Simulation summary

Formula; Space group; Case; Method; Lattice thermal conductivity [W/m-K]; Lattice thermal conductivity without isotope scattering [W/m-K]; Lattice thermal conductivity at a grain size of 100 nm [W/m-K]; Lattice thermal diffusivity [mm²/s]; Isochoric volumetric heat capacity [MJ/(m³ K)]; Heat-capacity-weighted mean anharmonic linewidth relative to frequency (%)
VCrSr2O6; Fm-3m; at 600 K; r2SCAN+U; 4.5; 4.5; 3.8; 1.3; 3.42; 5.3
double perovskite RuHoBa2O6; -; at 300 K; DFT (r2SCAN); 6.9; 6.9; 5.0; 2.9; 2.37; 1.7